Nb2ZnAl3 (space group P63/mmc)
functional: DFT-PBEsol
ΔE_f: -0.3 eV per atom